According to r²SCAN, BiPdSbO6 (P312) has a ΔEf of -1.16 eV/atom.
At the r2SCAN+U level, α-quartz BeF2(11-22) shows a surface energy γ of 0.84 J/m^2.